DFT results

Calculations on the reaction O-H* + In(NMe2)3 → O-In(NMe2)2* + HNMe2 (first ligand exchange) on α-cristobalite SiO2(101) with 4.9 single silanols per nm² (1.63 nm² cell) with r2SCAN+rVV10 (remark: this method missed its lab check on barriers; no saddle was found) yield an activation energy measured from the first image of the path of 0.00 eV.
Calculations on Er-doped antipolar orthorhombic Pbca Hf0.5Zr0.5O2 with 6.25% Er on the cation sites and 1.56% charge-compensating O vacancies on the O sites (polar-phase (111) in-plane lattice, ε∥ = 0%, this phase in its lowest-energy epitaxial orientation, single quasirandom Hf15Zr15Er2O63 supercell) with HSE06 on r2SCAN+rVV10 geometries (remark: not checked against measurements) yield an energy referenced to the polar Pca21 film of -6.9 meV per formula unit.